Computed values

[G0W0 with spin-orbit coupling] BeZnO2 in Pna21, no. 33: theoretical band gap = 5.67 eV
[r2SCAN+rVV10] CuLu2CsTeSe3 in Cmcm, no. 63: theoretical band gap = 1.35 eV
[r2SCAN+rVV10] Pt7Te13 in P3, no. 143: theoretical band gap = 0.00 eV
[r2SCAN] CaIr2 in P63/mmc: theoretical band gap = 0.00 eV; vs expt.: CaIr2 (C15, Fd-3m): band gap 0 eV (a metal, no gap)
[HSE06] La6TeI10 in P-1, no. 2: theoretical band gap = 0.47 eV
[r2SCAN+U] TcCuO4 in I41/a, no. 88: theoretical band gap = 0.64 eV
[HSE06] Al5Be2Si2As9 in C222, no. 21: theoretical band gap = 1.61 eV
[HSE06] Mg7H12F2 in P21/c, no. 14: theoretical band gap = 5.47 eV